DFT results

- monoclinic lutetium bismuth selenide (LuBiSe<sub>3</sub>) (#12): DFT (r2SCAN) ε<sub>elec</sub> from r2SCAN 8.69